Calculated properties

## a-In-Ga-O (cation ratio In:Ga = 1:2), O atom (bonded to 1 In and 2 Ga at 1.82 to 2.15 Å), defect-free, quenched sample 4
HSE06 on r2SCAN geometries results
remark: such values missed their lab check; a learned potential made the glass
nuclear quadrupole coupling constant C_Q of ¹⁷O: 5.13 MHz

## amorphous 3:1:2 indium-gallium-zinc oxide, O atom (bonded to 3 In and 1 Ga; 3.20 Å from the defect) at an O vacancy with one H 2.8 Å away (charge -1; as H on metal; the missing O was bonded to 2 In, 1 Ga and 1 Zn; the metals nearest to the vacant site are In at 1.5 Å, In at 2.1 Å, Zn at 2.2 Å, Ga at 2.2 Å and Ga at 3.4 Å)
LAK on r2SCAN geometries results
remark: such values missed their lab check; a learned potential made the glass; metals trap two of the electrons, and in HSE06 such forms are almost never as stable as charge +1
nuclear quadrupole coupling constant C_Q of ¹⁷O: -2.73 MHz

## a-Ga-Zn-O (cation ratio Ga:Zn = 5:1), O atom (bonded to 3 Ga at 1.83 to 2.05 Å), defect-free, quenched sample 6
HSE06 on r2SCAN geometries results
remark: such values missed their lab check; a learned potential made the glass
nuclear quadrupole coupling constant C_Q of ¹⁷O: 6.03 MHz

## a-In-Ga-O (cation ratio In:Ga = 3:1), O atom (bonded to 2 In and 1 Ga at 1.82 to 2.23 Å), defect-free, quenched sample 8
r²SCAN results
remark: such values missed their lab check; a learned potential made the glass
nuclear quadrupole coupling constant C_Q of ¹⁷O: 5.31 MHz
quadrupolar asymmetry parameter η<sub>Q</sub>: 0.43

## a-Ga-Zn-O (cation ratio Ga:Zn = 1:5), O atom (bonded to 4 Zn; 3.22 Å from the defect) at an O vacancy holding one H (charge +1; as H on metal; the missing O was bonded to 1 Ga and 3 Zn; nearest metals Ga at 1.8 Å, Zn at 2.0 Å, Zn at 2.5 Å, Zn at 2.7 Å and Ga at 3.2 Å)
HSE06 on r2SCAN geometries results
remark: such values missed their lab check; a learned potential made the glass
nuclear quadrupole coupling constant C_Q of ¹⁷O: -2.63 MHz

## amorphous 2:3:1 indium-gallium-zinc oxide, O atom (bonded to 1 In, 2 Ga and 1 Zn; to 1 In, 1 Ga and 1 Zn without the defect; 3.61 Å from the defect) at an O vacancy holding one H (charge -1; as H on metal; the missing O was bonded to 1 In, 2 Ga and 1 Zn; nearest metals Zn at 1.6 Å, Ga at 2.0 Å, Ga at 2.1 Å, In at 2.5 Å and Ga at 2.9 Å)
r²SCAN results
remark: such values missed their lab check; a learned potential made the glass; it may ionize in a larger cell; metals trap two of the electrons, and in HSE06 such forms are almost never as stable as charge +1
nuclear quadrupole coupling constant C_Q of ¹⁷O: -3.86 MHz
quadrupolar asymmetry parameter η<sub>Q</sub>: 0.45

## a-InGaZnO<sub>4</sub> at a low density of 5.53 g/cm³, O atom (bonded to 3 In and 1 Zn; 2.67 Å from the defect) at an O vacancy with one H 2.6 Å away (charge -1; as H on metal; the missing O was bonded to 2 In and 1 Zn; the metals nearest to the vacant site are In at 1.5 Å, In at 1.9 Å, Zn at 3.3 Å, Zn at 3.4 Å and Zn at 3.5 Å)
r²SCAN results
remark: such values missed their lab check; a learned potential made the glass; the structure isn't a minimum in HSE06; metals trap two of the electrons, and in HSE06 such forms are almost never as stable as charge +1
nuclear quadrupole coupling constant C_Q of ¹⁷O: 2.25 MHz
quadrupolar asymmetry parameter η<sub>Q</sub>: 0.68

## amorphous 1:4:1 indium-gallium-zinc oxide, O atom (bonded to 1 In, 2 Ga and 1 Zn at 1.89 to 2.27 Å), defect-free, quenched sample 5
HSE06 on r2SCAN geometries results
remark: such values missed their lab check; a learned potential made the glass
nuclear quadrupole coupling constant C_Q of ¹⁷O: -1.74 MHz